First-principles data

CClN in I4mm | r2SCAN+D3(BJ) (remark: doubtful) | cell parameter a: 4.984 Å
L12 Cu$_{3}$Ag in Pm$\bar{3}$m, #221 | GGA-PBEsol | cell parameter a: 3.715 Å | D$_{calc}$: 9.671 g/cm^3 | nearest-neighbor distance averaged over all atoms: 2.627 Å